DFT results

crystal & system & theory & remark & E_a relative to separately adsorbed reactants [eV] \\
\hline
reaction Ir(MeCp)(cod)* + O* → Ir(cod)* + cyclo[C(CH3)(O)CHCHCHCH]* on Ir(111) & cod: 1,5-cyclooctadiene & rev-vdW-DF2 & this method missed its lab check; the path may rise further; only an estimate, as no saddle converged & 0.48 \\
reaction Cu(Cp)* + H* → Cu* + CpH* on Al-terminated θ-CuAl2(001) & - & r2SCAN+rVV10//rev-vdW-DF2 & the same calculation in rev-vdW-DF2 missed its lab check; the saddle is only one stage's, and another may be higher; DFT didn't follow the whole path & 0.88 \\
reaction Ti(CH3CH(CH3)O)* + H* → Ti* + CH3CH(CH3)OH* on Si-terminated C54-TiSi2(111) & - & optB88-vdW//rev-vdW-DF2 & the same calculation in rev-vdW-DF2 missed its lab check; the saddle is only one stage's, and another may be higher; DFT didn't follow the whole path & 1.91 \\
elementary step Mo(C6H6)(CO)3* + O* → Mo(C6H6)(CO)2* + CO2* on Mo(110) & - & optB88-vdW//rev-vdW-DF2 & the same calculation in rev-vdW-DF2 missed its lab check & 2.39 \\